Computed values

1. Al₂Au₂YZn (P-3m1): DFT-r2SCAN (remark: metallic, and in good metals electrons carry most of the heat) K/μ 3.48, longitudinal speed of sound 3.99 km s⁻¹, shear-wave speed cs 1.82 km s⁻¹, average speed of sound 2.05 km s⁻¹, Debye temp. 230 K, theoretical minimum κL 0.60 W/mK